We ran r2SCAN meta-GGA on Co2O7Ra3 (P2/c) and found that its magnetization M is 0.0 μ_B/atom.

When wolframite InNbO4 is calculated with HSEsol, the magnetization M is 0.0 μ_B/atom.

When BiNd5Te4 (Immm) is calculated with r2SCAN+rVV10 (remark: 4f moments left out), the magnetization M is 0.0 μ_B/atom.

We ran r2SCAN+rVV10 on Hg2Sn3Se8 (C2/m) and found that its magnetization M is 0.0 μ_B/atom.

When ErTaO4 (P2/c) is calculated with r2SCAN meta-GGA (remark: 4f moments left out), the magnetization M is 0.0 μ_B/atom.

We ran r2SCAN+U on Cr3Li2O8Ti (R-3m) (remark: the magnetic order is undecided) and found that its magnetization M is 0.6 μ_B/atom.

We ran r2SCAN meta-GGA on L12-ordered AgCu3 and found that its magnetization M is 0.0 μ_B/atom.

We ran r2SCAN+rVV10 on BiClO2Sr (Cmcm) and found that its magnetization M is 0.0 μ_B/atom.

When P2Te3 (R-3m) is calculated with HSE06+D3, the magnetization M is 0.0 μ_B/atom.

When Gd2PdSb4 (P-4m2) is calculated with r2SCAN meta-GGA, the magnetization M is 0.0 μ_B/atom.

When Bi16Ge16IrTe47 (Cm) is calculated with r2SCAN+rVV10, the magnetization M is 0.0 μ_B/atom.

We ran r2SCAN+rVV10 on AlAuSc (P-62c) and found that its magnetization M is 0.0 μ_B/atom.

We ran r2SCAN meta-GGA on Cu2Se2SnTe2Zn (P1) and found that its magnetization M is 0.0 μ_B/atom.

When CrGaNi6 (P4/mmm) is calculated with r2SCAN meta-GGA, the magnetization M is 0.2 μ_B/atom.

When HfSnTe4 (Cmc2_1) is calculated with vdW-DF3-opt2, the magnetization M is 0.0 μ_B/atom.

We ran r2SCAN meta-GGA on Ne63Tl (Fm-3m) (remark: the magnetic order is undecided) and found that its magnetization M is 0.0 μ_B/atom.